reaction Ti(CH<sub>2</sub>)Cl<sub>3</sub>* → TiCl<sub>3</sub>* + CH<sub>2</sub>* on Al-terminated γ-TiAl(110); r2SCAN+rVV10//rev-vdW-DF2 (remark: the same calculation in rev-vdW-DF2 missed its lab check; the saddle has no imaginary mode on a rigid slab; the slab's lower magnetic state isn't used); E<sub>a</sub> from the adsorbed reactant 0.30 eV